Q: What does r²SCAN give for C4Cu2KRb (P4/mmm, #123)?
A: The median energy of the optical transitions is 4.365 eV.

Q: What does GGA-PBEsol give for MgTa2O6 (C2/m) (on the lattice of MgV2O6)?
A: The median energy of the optical transitions is 8.432 eV.

Task: estimate the rev-vdW-DF2 result for AgHgS (Ima2, #46).
Answer: median energy of the optical transitions 3.271 eV and hole mass (harmonic mean over directions) 1.062 m_e

Task: estimate the GGA-PBEsol result for MgZnBiSbN4 (Pc) (+1% biaxial strain in the (001) plane).
Answer: median energy of the optical transitions 4.117 eV, energy relative to the unstrained cell 0.626 meV/atom and mean in-plane stress, positive in tension 0.775 GPa

Q: What does SCAN give for AsK2Li4Sb (Pmm2, #25) (+2.25% biaxial strain in the (001) plane)?
A: The median energy of the optical transitions is 3.861 eV, the energy relative to the unstrained cell is 3.864 meV/atom and the mean in-plane stress, positive in tension is 1.094 GPa.

Task: estimate the WC result for Mg2SSe3Zn2 (P-421m, #113).
Answer: median energy of the optical transitions 5.593 eV

Task: estimate the GGA-PBEsol result for MgS7Zn6 (R3m, #160).
Answer: median energy of the optical transitions 6.191 eV

Task: estimate the LDA result for CsCl-type strontium telluride (at 2 GPa).
Answer: median energy of the optical transitions 4.103 eV

Q: What does HSE06+BSE give for fcc Rn?
A: The median energy of the optical transitions is 7.505 eV.

Q: What does r2SCAN+rVV10 give for PbS (lead(II) sulfide) (Cmcm, #63) (at 6 GPa)?
A: The median energy of the optical transitions is 3.478 eV.

Q: What does DSH give for F6Na2Te (P-31c, #163)?
A: The median energy of the optical transitions is 12.76 eV.

Task: estimate the r²SCAN result for Cl6K2NaY (R-3, #148) (+1.5% biaxial strain in the (0001) plane).
Answer: median energy of the optical transitions 10.16 eV, energy relative to the unstrained cell 1.306 meV/atom and mean in-plane stress, positive in tension 0.583 GPa

Task: estimate the mBJ result for AuO2Rh (R-3m, #166) (+1.8% shear strain between [1-100] and [0001]).
Answer: median energy of the optical transitions 4.349 eV

Q: What does r²SCAN give for monoclinic Ba2BiO6Ta (+1.5% uniaxial strain along [001])?
A: The median energy of the optical transitions is 7.009 eV, the energy relative to the unstrained cell is 1.780 meV/atom and the uniaxial stress, positive in tension is 2.550 GPa.

Task: estimate the r²SCAN result for rock-salt tin(II) telluride (Fm-3m, #225) (+1.5% uniaxial strain along [111], other dimensions held).
Answer: median energy of the optical transitions 1.483 eV, energy relative to the unstrained cell 1.521 meV/atom and uniaxial stress, positive in tension 1.013 GPa

Task: estimate the revTPSS result for Al2BaO6Zr (R-3, #148).
Answer: median energy of the optical transitions 9.781 eV